Formula	Space group	Method	Resistivity times mean free path along worst axis [×10⁻¹⁶ Ω m²]
CrFe7Al4	P-3m1	r²SCAN	65.4
Sr2PtSbN	P4/mmm	r²SCAN+rVV10	205